First-principles data

Mg4Ge3Se5Te2 in R3m, -3% biaxial (0001) strain at constant perpendicular cell length by mBEEF => electron band mass 0.26 m₀
orthorhombic WO3 in Pbcn, -3% biaxial (001) strain at constant perpendicular cell length by r2SCAN meta-GGA (remark: doubtful: the result may have an error that comes from the set-up or the analysis) => electron band mass 0.53 m₀ [experiment: unstrained WO3 (P21/c): electron mass 0.9 m_e (298 K, approximate value)]
C20H10N2 in P-1, 3 GPa by DFT-LDA => electron band mass 2.10 m₀
HfZnCuLiS4 in P222, +1% uniaxial strain parallel to [010] by HLE16 => electron band mass 0.76 m₀
As6WO12 in R-3 by r2SCAN meta-GGA (remark: doubtful) => electron band mass 1.73 m₀
GaLaB2O6 in R-3, lattice parameters set to YGaB2O6 values by DFT (PBEsol) => electron band mass 1.30 m₀
Zn4SeTe2S in Cm, +0.8% uniaxial strain along [001] by SG4 => electron band mass 0.11 m₀
MgC4O4 in I4_1/amd by MS0 => electron band mass 1.54 m₀
Mg2CdZn2S5 in I-4m2 by WC => electron band mass 0.20 m₀
Si2H8N2 in P2_1/c by r²SCAN+D3(BJ) => electron band mass 0.64 m₀
GaAl4As2Sb3 in I-4m2, -1% biaxial strain in the (001) plane by DFT (PBEsol) => electron band mass 0.18 m₀
C6H3I3 in C2/c by r²SCAN+D3(BJ)+SOC => electron band mass 0.87 m₀